Computed values

We ran HSE06 on r2SCAN geometries on a Zn atom (bonded to 4 O; 2.61 Å from the defect) at interstitial H (charge +1; as a hydroxyl; nearest metals Ga at 2.5 Å, Zn at 2.6 Å, Zn at 2.6 Å, Zn at 2.7 Å and Zn at 2.7 Å) in a-In–Ga–Zn–O with cation ratio In:Ga:Zn = 1:3:2 (remark: such values missed their lab check; a learned potential made the glass) and found that its ⁶⁷Zn quadrupolar coupling constant C_Q is -12.2 MHz. When the removal of one surface atom as H2O(g) on TiO₂(101) (anatase, initially bare) after HBr adsorption to a surface coverage of 1.7 per square nanometer (cell area 1.16 nm²) is calculated with RPBE//r2SCAN+rVV10 (remark: not checked against measurements; an upper bound), the removal energy at the easiest site found, with any ligands taken from the surface is 1.21 eV. When an I atom (bonded to H, and to Ir of the surface; donating an H bond to O) of intact adsorbed HI on Ir(111)-(2×2) with 0.25 ML of O in fcc sites (0.98 nm⁻² coverage) is calculated with r2SCAN ΔSCF on r2SCAN+rVV10 geometries (remark: not checked against measurements; at best metastable, as a reacted form is lower), the I 3d5/2 core-level shift (CLS) from I bound to H in gas-phase HI after conversion to the vacuum scale by adding the adsorbate-free surface's work function is -1.20 eV, the initial-state contribution to the iodine 3d5/2 chemical shift from iodine bonded to hydrogen in HI vapour, corrected by adding the adsorbate-free substrate's work function is 2.08 eV and the screening term in ΔEB(I 3d5/2) relative to H-bound I in HI(g), with the adsorbate-free work function φ added to the Fermi-referenced EB is -3.28 eV. When diethylzinc adsorbed on bare Mo(110) surface (1.12 nm² periodic slab, gas held at 10 Pa) is calculated with transition-state theory on r2SCAN+rVV10, the log10 θeq of the intact molecule at 250 °C, neglecting reactions is 0.0. We ran ωB97M-V//ωB97X-D3(BJ) on gaseous Ir(CO)2 (name: dicarbonyliridium) (remark: not checked against measurements; unsure, as CCSD(T) disagrees; includes a large, rough spin-orbit shift) and found that its vertical electron affinity (VEA) is 0.90 eV. When the reaction cyclo[CCCHCHCH]* → CHCHCCCH* on Co/Si-terminated CoSi(100) precovered with 16.2 Si per nm² (A = 1.17 nm²) is calculated with rev-vdW-DF2 (remark: not checked against measurements; the surface itself rearranges; the layer rearranges into a lower form than its reference; an adsorbed state may be short-lived; the layer is metastable), the reaction energy at infinite separation of the adsorbed species is 1.33 eV. We ran harmonic transition-state theory on RPBE//rev-vdW-DF2 on surface decomposition of WO(OH)* to WO₂* + H* on the Si termination of tetragonal-phase WSi₂(112) (remark: the surface itself rearranges) and found that its log10 of the site-normalized backward rate constant in s⁻¹ at unit coverages, 300 °C is 1.1. When the gas-phase dissociation TeH(iPr) → Te(iPr) + H is calculated with r2SCAN-D4//ωB97X-D3(BJ) (remark: not checked against measurements; a structure keeps a stray imaginary mode), the bond strength (BDE, 0 K) is 2.67 eV. When the reaction O-[C4H12NSi]* + HfI4 → O-HfI3* + [C4H12NSi]I at a full inhibitor layer of bis(dimethylamino)dimethylsilane (bound by SiMe2(NMe2)2 + H* → SiC4H12N* + C2H7N; 2.1 per nm²), less one molecule per cell, on amorphous SiO₂ surface with an OH density of 4.1 nm⁻² (supercell area of 1.45 nm²) is calculated with r2SCAN+rVV10 (remark: not checked against measurements; one patch of a glass that a learned potential made; the reference layer relaxed to a lower form; the slab has a lower form), the transition-state energy relative to the separated reactants is 0.92 eV, the activation barrier from the adsorbed state is 1.74 eV, the energy of the adsorbed products relative to the separated reactants is -0.20 eV and the reaction energy from the separated reactants to the separated products is 0.40 eV. We ran r²SCAN on a Ga atom (bonded to 4 O; 3.76 Å from the defect) at an O vacancy holding one H (charge +1; as H on metal; the missing O was bonded to 2 In and 2 Zn; nearest metals In at 2.0 Å, Zn at 2.2 Å, In at 2.3 Å, Zn at 2.6 Å and In at 3.4 Å) in a-In–Ga–Zn–O with cation ratio In:Ga:Zn = 4:2:3 (remark: not checked against measurements; a learned potential made the glass; without the cell's charged background, about 0.2 eV higher per unit of positive charge; with the core hole its sign may differ) and found that its initial-state Ga 1s binding energy relative to the average for gallium in the defect-free film is -0.28 eV and its ΔEB(Ga 1s, initial state) with respect to the same site in the defect-free cell is 0.07 eV. When gaseous ZnI2 (name: zinc diiodide) is calculated with CCSD(T)//ωB97X-D3(BJ) (remark: not checked against measurements; probably a little low, as the bonds to iodine come out too short), the vertical electron affinity (VEA) is 0.40 eV and the anion vertical detachment energy is 2.27 eV. When the reaction Al (adatom) + In (top layer) → Al (top layer) + In (adatom) (incorporation of an adatom) on clean (110)-oriented InP surface (simulation cell of area 1.47 nm²) is calculated with r2SCAN+rVV10 (remark: charges from the smooth valence density), the Bader charge of the Al atom (as an adatom) is 1.24 e and the Bader charge of the Al atom (in the top layer) is 1.99 e.